Calculations on the (101) ScNiRu surface (Imma) (a half layer of Ni termination above Sc) with r²SCAN yield a surface formation energy of 2.2 J/m².

With r²SCAN, we obtain for the (10-14) Ti2CN surface (R-3m) (Ti2CN termination above Ti2CN) a surface formation energy of 1.6 J/m².

Calculations on the (010) Ba2BiCu2S5 surface (C2/m) (Ba2BiCu2S5 termination above Ba2BiCu2S5) with r²SCAN yield a surface formation energy of 0.6 J/m².

Calculations on the (012) BaSbSe2F surface (P-1) (SbSe (out of SbSe2) termination above Se (out of SbSe2) and Ba) with r²SCAN+rVV10 yield a surface formation energy of 0.4 J/m².